Simulation summary

PET-OMAD-S (machine-learned potential) run on MgHfN2 [R-3m], -1.5% uniaxial strain along [0001] finished: volume per atom = 11.0 Å³ per atom
SG4 run on CaMnRhP2 [I-4m2] finished: volume per atom = 14.9 Å³ per atom